DFT results

According to r2SCAN, CaAg3Al2 (Cmmm) has a 4d-projected electron count per Ag site in the occupied bands of 9.8, an Ag 4d-band center vs. E$_F$ (occupied states) of -5.42 eV, a 3p-projected electron count per Al site in the occupied bands of 2.8 and an Al 3p-band center vs. E$_F$ (occupied states) of -3.00 eV.
According to r2SCAN, Ta$_5$Nb$_4$Pt (P4/mmm) has a width of the hyperbolic region of 0.00 eV and a mean interband ε″ (800–2500 nm) of 51.
At the r2SCAN+rVV10 shifted to the HSE06 gap level, C$_{10}$H$_{10}$Cl$_2$N$_2$O$_2$ (P2$_1$) shows a lowest photon energy with direct absorption coefficient α$_{dir}$ ≥ 1 μm⁻¹ of 3.13 eV, a theoretical energy difference ΔE (absorption onset minus band gap) of 0.00 eV, a lowest photon energy with direct absorption coefficient α$_{dir}$ ≥ 10 μm⁻¹ of 3.13 eV, a 589 nm absorption coefficient due to k-conserving transitions of 0.00 per μm and an ideal solar conversion efficiency of a 0.5 micron thick PV cell without phonon-assisted absorption of 3.1 %.
At the r2SCAN level, K3MnCr2S6 (C2/m) shows an electron effective mass m$_e$* at 17° to [10$\bar{1}$] of 0.83 m_0, an electron effective mass m$_e$* at 8° to [101] of 2.5 m_0 and a m$_e$* along b of 3.3 m_0.